Calculated properties

r2SCAN on r2SCAN+rVV10 geometries predicts that a C atom (in C7H9O2Si; bonded to 3 H and O) of the adsorbed product of the step O-SiPh(OMe)2* + H2O → O-SiPh(OH)(OMe)* + MeOH (earlier: SiPh(OMe)3 binds at O-H and loses OMe as MeOH) on amorphous SiO2 surface with OH at an areal density of 4.1 nm⁻² (coverage 0.69 per nm²) (remark: one small patch, and a learned potential made the glass; the surface is metastable, as it has a lower form; the product may have lower forms) has a Bader charge on C in the ground state of 0.54 e, a Bader charge on core-ionised C, counting the hole's positive charge of -0.56 e and a Bader electrons gained by the adsorbate upon core-hole creation (overestimates the charge transfer) of 0.05. r2SCAN on r2SCAN+rVV10 geometries predicts that a C atom (bonded to H and 2 C, and to Ga of the surface) of intact adsorbed MgCp2 on bare, unpassivated amorphous InGaZnO4 (coverage 0.86 per nm²) (remark: one small patch, and a learned potential made the glass; partly dissociated, with a bond stretched by over 18%; at best metastable, as a reacted form is lower) has a Bader charge on C in the ground state of -0.15 e, a Bader charge on core-ionised C, counting the hole's positive charge of -1.28 e and a Bader electrons gained by the adsorbate upon core-hole creation (overestimates the charge transfer) of 0.24. r2SCAN on r2SCAN+rVV10 geometries gives a C atom (bonded to 2 F and C, and to Ir of the surface; one of 2 alike) of intact adsorbed hexafluorobutadiene on Ir(111) (clean surface) (coverage 0.98 per nm²) a Bader charge on C in the ground state of 1.07 e, a Bader charge on core-ionised C, counting the hole's positive charge of 0.26 e and a Bader electrons gained by the adsorbate upon core-hole creation (overestimates the charge transfer) of 0.91. r2SCAN on r2SCAN+rVV10 geometries predicts that a C atom (bonded to F and 2 C, and to Mo of the surface) of intact adsorbed hexafluorobutadiene on Mo(110) (clean surface) (coverage 0.89 per nm²) (remark: at best metastable, as a reacted form is lower) has a Bader charge on C in the ground state of 0.53 e, a Bader charge on core-ionised C, counting the hole's positive charge of -0.59 e and a Bader electrons gained by the adsorbate upon core-hole creation (overestimates the charge transfer) of 0.85. r2SCAN on r2SCAN+rVV10 geometries gives a C atom (bonded to 2 H, O and C) of intact adsorbed BuOH on Ru(0001) with a quarter monolayer of atomic oxygen adsorbed at hcp hollows in a (2×2) arrangement (coverage 0.99 per nm²) a Bader charge on C in the ground state of 0.43 e, a Bader charge on core-ionised C, counting the hole's positive charge of -0.62 e and a Bader electrons gained by the adsorbate upon core-hole creation (overestimates the charge transfer) of 0.33. r2SCAN on r2SCAN+rVV10 geometries gives a C atom (in C9H24HfN3; bonded to 2 H, N and C; one of 3 alike) of the adsorbed product of the step O-H* + Hf(NEtMe)4 → O-Hf(NEtMe)3* + HNEtMe on Si(100)-(2×1), with one OH and one H on each dimer, and every OH on the same side of the row (coverage 0.85 per nm²) (remark: the product may have lower forms) a Bader charge on C in the ground state of 0.39 e, a Bader charge on core-ionised C, counting the hole's positive charge of -0.75 e, a Bader electrons gained by the adsorbate upon core-hole creation (overestimates the charge transfer) of 0.09 and a full span of initial-state C 1s XPS shifts within the set of like atoms (highest − lowest) of 0.14 eV. r2SCAN on r2SCAN+rVV10 geometries predicts that a C atom (bonded to 3 H and Al; one of 2 alike) of intact adsorbed AlMe2Cl on hydroxylated (0001) surface of α-Al2O3 with a bridging OH density of 15.3 nm⁻² (coverage 0.73 per nm²) has a Bader charge on C in the ground state of -0.72 e, a Bader charge on core-ionised C, counting the hole's positive charge of -1.37 e, a Bader electrons gained by the adsorbate upon core-hole creation (overestimates the charge transfer) of 0.09 and a full span of initial-state C 1s XPS shifts within the set of like atoms (highest − lowest) of 0.14 eV. r2SCAN on r2SCAN+rVV10 geometries predicts that a C atom (bonded to 3 H and C; one of 2 alike) of intact adsorbed tricarbonyl(2,3-dimethylbutadiene)ruthenium on hydroxylated monoclinic HfO2(-111), with 2.3 terminal OH and 2.3 bridging OH per nm² (coverage 0.76 per nm²) has a Bader charge on C in the ground state of -0.03 e, a Bader charge on core-ionised C, counting the hole's positive charge of -1.13 e, a Bader electrons gained by the adsorbate upon core-hole creation (overestimates the charge transfer) of 0.07 and a full span of initial-state C 1s XPS shifts within the set of like atoms (highest − lowest) of 0.06 eV. r2SCAN on r2SCAN+rVV10 geometries predicts that a C atom (in C5H7O2; bonded to H and 2 C) of reacted acetylacetone (enol) (split into C5H7O2 (on Zr) and H (on O)) on bare monoclinic ZrO2(-111) (coverage 0.75 per nm²) (remark: other products may be lower) has a Bader charge on C in the ground state of 0.14 e, a Bader charge on core-ionised C, counting the hole's positive charge of -1.25 e and a Bader electrons gained by the adsorbate upon core-hole creation (overestimates the charge transfer) of 0.17. r2SCAN on r2SCAN+rVV10 geometries gives a C atom (in C3H9Si; bonded to 3 H and Si) of the adsorbed product of the step SiMe3(NMe2) → SiMe3* + NMe2* on bare W(110) (coverage 0.88 per nm²) (remark: the product may have lower forms) a Bader charge on C in the ground state of -0.72 e, a Bader charge on core-ionised C, counting the hole's positive charge of -1.39 e and a Bader electrons gained by the adsorbate upon core-hole creation (overestimates the charge transfer) of 0.60. r2SCAN on r2SCAN+rVV10 geometries gives a C atom (bonded to H, O and 2 C; one of 4 alike) of intact adsorbed Hf(OiPr)4 on NH2/NH-terminated β-Si3N4(0001) with 6.0 NH2 nm⁻² and 6.0 NH nm⁻² (coverage 0.67 per nm²) a Bader charge on C in the ground state of 0.62 e, a Bader charge on core-ionised C, counting the hole's positive charge of -0.53 e, a Bader electrons gained by the adsorbate upon core-hole creation (overestimates the charge transfer) of 0.07 and a full span of initial-state C 1s XPS shifts within the set of like atoms (highest − lowest) of 0.18 eV. r2SCAN on r2SCAN+rVV10 geometries gives a C atom (bonded to H and 2 O, and to Ru of the surface) of intact adsorbed HCOOH on bare RuAl(110) (coverage 1.00 per nm²) (remark: at best metastable, as a reacted form is lower) a Bader charge on C in the ground state of 0.92 e, a Bader charge on core-ionised C, counting the hole's positive charge of 0.00 e and a Bader electrons gained by the adsorbate upon core-hole creation (overestimates the charge transfer) of 0.81. r2SCAN predicts that a F(C)-C(Si) pair in 4H-SiC (P63mc) (4H polytype, charge +3, on the Si site with 4 C at 1.88 to 1.89 Å and the C site with 4 Si at 1.88 to 1.90 Å) has a Bader effective charge of an individual C atom at a distance of 1.3 Å from the defect center of 0.01 e, a Bader effective charge of an individual C atom at a distance of 2.0 Å from the defect center of -1.81 e, a C Bader charge (mean of 2 atoms, 2.1 Å from defect centre) of -1.78 e, a Si Bader charge (mean of 2 atoms, 2.6 Å from defect centre) of 2.77 e, a Bader effective charge of an individual Si atom at a distance of 2.8 Å from the defect center of 2.67 e and a C Bader charge (mean of 4 atoms, 3.2 Å from defect centre) of -2.71 e. r2SCAN on r2SCAN+rVV10 geometries predicts that a C atom (bonded to O and W, and to Ni of the surface; one of 2 alike) of intact adsorbed W(CO)6 on clean NiAl(110) surface (coverage 1.08 per nm²) (remark: at best metastable, as a reacted form is lower) has a Bader charge on C in the ground state of 0.37 e, a Bader charge on core-ionised C, counting the hole's positive charge of -0.36 e and a Bader electrons gained by the adsorbate upon core-hole creation (overestimates the charge transfer) of 1.15. r2SCAN on r2SCAN+rVV10 geometries gives a C atom (in C10H10Ru; bonded to H, 2 C and Ru; one of 8 alike) of reacted RuCp2 (rearranged) on clean NiSi(010) (Pnma setting, b the shortest axis) (coverage 0.89 per nm²) (remark: the thin slab distorts; the surface is metastable, as it has a lower form; other products may be lower) a Bader charge on C in the ground state of -0.18 e, a Bader charge on core-ionised C, counting the hole's positive charge of -1.24 e, a Bader electrons gained by the adsorbate upon core-hole creation (overestimates the charge transfer) of 0.73 and a full span of initial-state C 1s XPS shifts within the set of like atoms (highest − lowest) of 0.39 eV. r2SCAN on r2SCAN+rVV10 geometries gives a C atom (bonded to H, C and N; 4.3 Å above the adsorbate-free surface's top heavy atom) of intact adsorbed imidazole on clean TiN(100) surface (coverage 0.86 per nm²) (remark: the hole is probably overscreened in this small cell; a charge-transfer final state, so the main line may lie higher) a Bader charge on core-ionised C, counting the hole's positive charge of -0.81 e and a Bader electrons gained by the adsorbate upon core-hole creation (overestimates the charge transfer) of 0.96.